Calculated properties

Compound & Symmetry & Functional & Most intense Raman peak [1/cm] & Percentage share of the strongest Raman line in the spectrum's area & Raman efficiency dS/dΩ of the most intense line [×10⁻⁹ per cm per sr] & Raman efficiency (total) [×10⁻⁹ per cm per sr] & Mean ε$_∞$ \\
\hline
Sc$_2$O$_2$S & P6$_3$/mmc, hexagonal & r²SCAN & 480 & 31 & 250 & 830 & 5.81 \\